Simulation summary

| crystal | symmetry | system | method | remark | result |
|---|---|---|---|---|---|
| Cd2Zn2O3S | P4/mmm | - | DFT-PBEsol | doubtful | density of states within about 0.2 eV of the Fermi level 0.110 states/eV per atom |
| ordered Sn0.5Ge0.5Se | R-3m | (0001)-plane biaxial strain: +0.5% | PET-OMAD-S (machine-learned potential) | - | volume 24 Å³ per atom |
| SnPtS4 | P2/m | - | PBE+D3(BJ) | - | formation energy -0.5 eV per atom |
| TaCrTe4 | P2/m | +2% strain applied along the [010] axis | rev-vdW-DF2 | - | net magnetic moment 0.4 μB per atom |
| TiC | P63/mmc | - | WC | - | calculated band gap 0.0 eV |
| Nb2Se5 | P2/m | - | DFT-PBE | - | density of states within about 0.2 eV of the Fermi level 0.646 states/eV per atom |
| MoReS4 | Pmma | -1.5% uniaxial strain along [010] | PBE+D3(BJ) | - | volume 17 Å³ per atom |
| Co2FeMn | Cmm2 | - | PET-OMat-S (machine-learned potential) | - | bulk modulus 130 GPa |